DFT results

FeNbO6Pb2 in No. 123, biaxial ε∥ = -2.4%, (001) plane / PBE (remark: not the ground state) / net magnetization: 0.38 Bohr magnetons per atom
wurtzite cuprous chloride in No. 186, under uniaxial strain of +2% in the [1-100] direction / mBJ / computed Eg (direct): 1.683 eV; vs experimental value: unstrained CuCl (F-43m): band gap 3.3 eV (at the zone centre)